Computed values

Within DFT (PBEsol), B2PAs in I-42d is found to have a min. optical phonon freq. at Γ (imag. as negative) of 212.9 cm^-1.

Within r2SCAN meta-GGA, GaLaOSe2 in Pbcm (remark: doubtful) is found to have a hole effective mass (harmonic mean over directions) of 0.513 m_0.

Within DD-RSH-CAM, CsRbLi2I4 in Imm2 is found to have a theoretical Eg of 6.23 eV.

Within MGGAC, SnHf2Se6 in P-3m1 is found to have a theoretical Eg of 1.18 eV.

MoTa4Nb in P3m1 was studied in PET-OMat-S (machine-learned potential), where its elastic constant C44 equals 40.85 GPa, its νH equals 0.421, its longitudinal acoustic velocity (polycrystalline average) equals 4.063 km s⁻¹, its vt (polycrystal) equals 1.500 km s⁻¹ and its Debye temperature (elastic) equals 194.3 K.

Within HSE06 hybrid DFT, MoHf3CN3 in Pm-3m is found to have a volume of 11.5 Å³ per atom.

MoW3C2Si2 in P3m1 was studied in DFT (PBEsol), where its mean density of states in a window of roughly ±0.2 eV centred on EF equals 0.533 states/eV per atom, its G_VRH equals 95.55 GPa, its Hill-averaged Young's modulus equals 255.0 GPa, its elastic constant C11 equals 345.2 GPa, its elastic constant C12 equals 168.5 GPa and its elastic constant C13 equals 233.4 GPa.

Within DFT (PBEsol), Al2ZnAgLa in Imm2 is found to have a ρ of 6.025 g/cm^3, an average nearest-neighbor distance of 2.683 Å, a lattice parameter a of 4.296 Å, a b-axis length of 4.329 Å, a unit cell dimension c of 10.85 Å and an average distance from the La site to its 16 nearest neighbors of 3.378 Å.

Within MACE-MPA-0 (machine-learned potential), Hf2Au3Rh in P4mm is found to have a formation energy from the elements of -0.68 eV per atom.

Within r2SCAN+D3(BJ), Ga2Se2S in Cm is found to have an effective mass of electrons of 0.20 m_0.

La2Y2PSbBi2 in P2/m (-2.4% (100) biaxial strain) was studied in r2SCAN meta-GGA, where its min. optical phonon freq. at Γ (imag. as negative) equals 55.16 cm^-1.

Within DFT (PBEsol), BiPtS in P2_13 is found to have a mean density of states in a window of roughly ±0.4 eV centred on EF of 0.445 states/eV per atom, a G_VRH of 37.07 GPa, a Hill-averaged Young's modulus of 100.2 GPa, an elastic constant C11 of 173.7 GPa, an elastic constant C12 of 82.28 GPa and an elastic constant C44 of 32.21 GPa.